| crystal | space group | theory | density of electronic states g(E) within roughly 0.2 eV on either side of the Fermi level [states/eV per atom] | Fermi-surface average of vF [10⁵ m/s] |
|---|---|---|---|---|
| B2 ZrRu | Pm-3m | PBE | 0.304 | 5.992 |